Computed values

| crystal | system | functional | remark | result |
|---|---|---|---|---|
| a-InGaZnO4 (cooling rate 270 K/ps) | Ga atom (bonded to 4 O; 2.37 Å from the defect) at interstitial H (charge -1; as a hydroxyl; nearest metals Ga at 2.4 Å, In at 2.5 Å, Zn at 2.6 Å, In at 2.7 Å and Zn at 2.7 Å) | HSE06 on r2SCAN geometries | such values missed their lab check; a learned potential made the glass; it may ionize in a larger cell; metals trap two of the electrons, and in HSE06 such forms are almost never as stable as charge +1; includes a lasting rearrangement of the glass | ⁷¹Ga quadrupole coupling C_Q (eQV_zz/h) -23.4 MHz |
| 5-layer stack of WS2 in AbA BcB CaC AcA CaC stacking | sites labeled bottom to top, uppercase for anions and lowercase for cations | optB86b-vdW | not checked against measurements | valence band maximum with respect to the top-surface vacuum level -5.352 eV; vacuum-aligned CBM (top-side vacuum reference) -4.255 eV |
| (101) surface of α-cristobalite SiO2 with a single-silanol density of 4.9 nm⁻² | Cl atom (in Cl2MoO; bonded to Mo; accepting an H bond from O) of the adsorbed product of the step O-MoOCl3* + H → O-MoOCl2* + HCl (earlier: MoOCl4 binds at O-H and loses Cl as HCl), adsorbed at a surface density of 0.61 × 10¹⁴ per cm² | r2SCAN ΔSCF on r2SCAN+rVV10 geometries | its lab check passed, but had no case like this; the product may have lower forms | Cl 2p3/2 XPS binding energy referred to the vacuum level of the surface before adsorption and calibrated to a single measured peak 204.68 eV |
| bare W(100) | one impact of a neutral 15 eV He atom, incident along the normal, on a line that passes 0.19 Å from W 1.5 Å below the top and 0.21 Å from W 4.7 Å below the top, slab at 0 K | r2SCAN molecular dynamics | not checked against measurements; one trajectory, not a mean | number of substrate bonds left broken 0.00 |
| short-circuited TaC(111)/AlN(0001)/TaC(111) capacitor with a wurtzite film and Ta-terminated electrodes | thickness 8 cation planes, B1-TaC strained in plane to the ferroelectric, atomically sharp interfaces, monodomain | TASK on r2SCAN+rVV10 geometries | the same calculation in r2SCAN+rVV10 missed its lab check; includes any change in the interface's bonding | change in electron Schottky barrier height on polarization reversal (P away from minus toward the electrode) 0.94 eV |
| amorphous Al2O3 with a surface OH density of 7.2 nm⁻² | C atom (bonded to H, O and 2 C) of intact adsorbed iPrOH, adsorbed at a surface density of 0.90 × 10¹⁴ per cm² | r2SCAN+rVV10 | one small patch, and a learned potential made the glass; the surface is metastable, as it has a lower form | d(C–H) 1.09 Å; d(C–O) 1.47 Å; bonded C–C distance 1.51 Å; height above the topmost non-hydrogen atom of the adsorbate-free surface 0.5 Å |
| surface reaction BHOC(CH3)(CHC(CH3)(O))_ads → acac_ads + BH_ads on Mo(321) | acac: acetylacetonate | rev-vdW-DF2 | not checked against measurements | energy change of the surface reaction, each species adsorbed on its own -0.36 eV |
| otherwise H-saturated Si(001)(2×1) | reaction Si2H6(g) → SiH3* + SiH3* (dissociative adsorption) at neighbouring atoms of two dimers in one row (bare Si and bare Si), surface cell area 2.36 nm² | RPBE//r2SCAN+rVV10 | r2SCAN+rVV10 missed its lab check on barriers | E_a (relative to the adsorbed state) 0.30 eV; apparent barrier referenced to separated reactants 0.54 eV; activation energy for the back reaction 2.62 eV; overall energy barrier (largest rise from any state to a later one) 0.54 eV |
| monoclinic zirconia | point defect Zn_Zr, in the q = -2 charge state | DFT (r2SCAN) | - | Zn–O distance (4th nearest O atom) 2.22 Å; spring constant along the line from zinc to the 4th closest oxygen atom 0.1 eV/Å²; Zn–O distance (5th nearest O atom) 2.33 Å; spring constant along the line from zinc to the 5th closest oxygen atom -1.2 eV/Å²; Zn–O distance (6th nearest O atom) 2.35 Å; spring constant along the line from zinc to the 6th closest oxygen atom -1.2 eV/Å² |
| amorphous In-Ga-Zn oxide (In:Ga:Zn = 4:2:3) | In atom (bonded to 6 O; to 5 O without the defect; 2.98 Å from the defect) at interstitial H (charge +1; as a hydroxyl; nearest metals Zn at 2.3 Å, In at 2.6 Å, In at 2.6 Å, Zn at 2.6 Å and In at 3.0 Å) | DFT (r2SCAN) | such values missed their lab check, which had only other elements; a learned potential made the glass; the structure isn't a minimum in HSE06; includes a lasting rearrangement of the glass | QCC C_Q for In-115 312 MHz; quadrupolar asymmetry 0.45 |
| H2O adsorption on fluorinated β-Ga2O3(010) (2.9 F_t and 8.7 F_br per nm²) | adsorbed without dissociation, 0.73/nm² | RPA@PBEsol//r2SCAN+rVV10 | not checked against measurements; the surface is metastable, as it has a lower form | binding energy to the surface (negative if bound) -1.52 eV |
| bare Al(111) | C atom (bonded to 3 H and N; one of 8 alike) of intact adsorbed Hf(NMe2)4, coverage 0.91 per nm² | RPBE ΔSCF on r2SCAN+rVV10 geometries | not checked against measurements; the hole is probably overscreened in this small cell | C 1s core-level shift relative to C bonded to 3 H and N in gas-phase Hf(NMe2)4 (adsorbate-free surface's work function added) -1.17 eV |